Q: What does hybrid DFT (HSE06) give for AgCu₅ (Amm2, no. 38)?
A: The average DOS within approximately ±0.2 eV of the Fermi level is 0.243 states/eV per atom.

Q: What does HSEsol give for a neutral titanium-on-ruthenium antisite defect (site 2 of 2) in Ti₃Ru₂ (P4/mmm, no. 123) (40-atom simulation cell)?
A: The average DOS within approximately ±0.4 eV of the Fermi level is 0.465 states/eV per atom.

Task: estimate the hybrid DFT (HSE06) result for SrCa₄MgO₆ (C2/m, no. 12).
Answer: mass per unit volume 3.718 g/cm3, mean nearest-neighbour distance 2.311 Å, cell parameter a 5.847 Å, lattice constant b 10.20 Å, unit cell dimension c 5.821 Å and cell angle beta (conventional cell) 108.7 degrees

Task: estimate the r2SCAN+D3(BJ) result for Sb substituting for Ge in Na2CdGeSe4 (I-4) (1 in 4).
Answer: net μ_spin per cell 1 μB and largest single-site spin moment (m_max) 0.150 μB

Task: estimate the MACE-MPA-0 (machine-learned potential) result for NbCo (Pnma, no. 62).
Answer: formation energy -0.12 eV atom⁻¹

Q: What does PBE0 give for a bismuth-on-tellurium substitution in K₂HgTe₂ (Ibam, no. 72) (1 of 12 replaced)?
A: The calculated width of the largest electronic gap close to E_F is 1.612 eV, the calculated energy gap between occupied and unoccupied states is 1.612 eV, the net μ_spin per cell is 1 μB and the largest single-site spin moment (m_max) is 0.397 μB.

Q: What does DFT (PBEsol) give for Ba₂SrSi₃O₉ (R-3m, no. 166)?
A: The formation energy is -2.84 eV atom⁻¹.

Task: estimate the GAM result for Ba3Ag5 (Cmcm).
Answer: average DOS within approximately ±0.4 eV of the Fermi level 0.522 states/eV per atom

Task: estimate the rVV10 result for FeSnPb₂O₆ (R3, no. 146) (remark: doubtful).
Answer: volume 15.5 Å³/atom

Task: estimate the DFT (PBEsol) result for a manganese-on-cobalt substitution in Ir₃Co (Imm2, no. 44) (1 of 9 replaced).
Answer: energy of substitution -0.50 eV

Task: estimate the PET-MAD-S 1.6 (machine-learned potential) result for a neutral selenium vacancy (site 2 of 6) in NbWSe₃Te (P3m1, no. 156) (48-atom simulation cell, with respect to the elemental phases) (remark: doubtful: it includes the strain energy of another functional's geometry).
Answer: formation energy 3.92 eV

Task: estimate the SevenNet-l3i5 (machine-learned potential) result for AlIn₂Ga₃As₂Sb₄ (C222, no. 21).
Answer: highest Γ-point phonon frequency of the simulation cell 212.8 cm^-1